{"compound": "CrFeSb4", "space_group": "No. 10", "method": "PET-OMat-S (machine-learned potential)", "mean atomic volume [A^3/atom]": 21.5}
{"compound": "SrCrMn2F8", "space_group": "Cmmm", "system": "(100) surface, 10.5 Å film", "method": "DFT-PBEsol", "remark": "not the ground state", "maximum spin magnetic moment on a single atom [μ_B]": 4.353}
{"compound": "CuGaGe", "space_group": "No. 216", "method": "DFT-r2SCAN", "remark": "doubtful", "near-Fermi-level density of states (DOS, window half-width ≈ 0.4 eV) [states/eV per atom]": 0.315}
{"compound": "VB3", "space_group": "C2/m", "method": "MACE-MPA-0 (machine-learned potential)", "Voigt–Reuss–Hill shear modulus [GPa]": 211.0, "Hill-averaged Young's modulus [GPa]": 512.5, "ν_VRH": 0.215, "polycrystalline longitudinal sound velocity [km/s]": 11.51, "polycrystalline transverse sound velocity [km/s]": 6.936, "elastic-constant Debye temperature T_D [K]": 1147}
{"compound": "BaLa5Sb6", "space_group": "No. 12", "system": "point defect Zr_{La} (site 3 of 3), substitution level 1/15", "method": "SG4", "remark": "doubtful: it includes the strain energy of another functional's geometry", "substitutional energy [eV]": 0.97}
{"compound": "Ti2Cr2C3N", "space_group": "No. 166", "system": "point defect Ti_{Cr}[0], 32 atoms per supercell", "method": "DFT-PBEsol", "near-Fermi-level density of states (DOS, window half-width ≈ 0.4 eV) [states/eV per atom]": 0.486}
{"compound": "Ba4GeTeI2", "space_group": "No. 10", "method": "SCAN", "remark": "doubtful: it includes the strain energy of another functional's geometry", "formation energy per atom [eV/atom]": -1.60}
{"compound": "Mg2Si", "space_group": "Pnma", "system": "(010) surface, 6.3 Å film", "method": "PET-OMat-S (machine-learned potential)", "surface energy σ [J/m²]": 0.88}
{"compound": "(001) ZnTa2O6 surface", "space_group": "No. 136", "system": "t_film = 4.6 Å", "method": "DFT-HSE06", "calculated band gap E_g [eV]": 2.32, "experimental value": "bulk ZnTa2O6 (Pbcn): band gap = 4.36 eV"}
{"compound": "HgZn2Te3", "space_group": "No. 44", "method": "DFT-PBEsol", "polycrystalline transverse sound velocity [km/s]": 1.750, "elastic-constant Debye temperature T_D [K]": 187.8}
{"compound": "Ti5MoSe8", "space_group": "No. 1", "system": "far configuration", "method": "SevenNet-0 (machine-learned potential)", "pair interaction energy E_int (negative values indicate attraction) [eV]": 0.010}
{"compound": "RbLuO2", "space_group": "No. 194", "system": "point defect V_{Lu}[0], 32 atoms per supercell", "method": "DFT-HSE06", "calculated maximum gap around the Fermi energy [eV]": 3.534, "calculated ε(lowest unoccupied) − ε(highest occupied) [eV]": 0.000, "net spin magnetisation per cell [μ_B]": 3, "maximum spin magnetic moment on a single atom [μ_B]": 0.441}
{"compound": "ordered Cd0.75Mg0.125Zn0.125S0.75Se0.25", "space_group": "No. 42", "method": "GLLB-SC", "calculated band gap E_g [eV]": 2.32}
{"compound": "Rh3Cu5", "space_group": "R-3m", "system": "neutral Cu vacancy (site 1 of 3), 32-atom cell, Cu-rich", "method": "DFT-PBEsol", "formation energy E_f [eV]": 1.85}
{"compound": "CuHg2AlSe4", "space_group": "I-4", "method": "DFT-r2SCAN", "bulk modulus K [GPa]": 59}
{"compound": "Fe6GeGa", "space_group": "No. 187", "method": "SevenNet-0 (machine-learned potential)", "Voigt–Reuss–Hill shear modulus [GPa]": 38.22, "Hill-averaged Young's modulus [GPa]": 102.9, "highest phonon frequency at q = 0 for the cell used in the calculation [cm^-1]": 236.6, "ν_VRH": 0.346, "polycrystalline longitudinal sound velocity [km/s]": 4.445, "polycrystalline transverse sound velocity [km/s]": 2.156}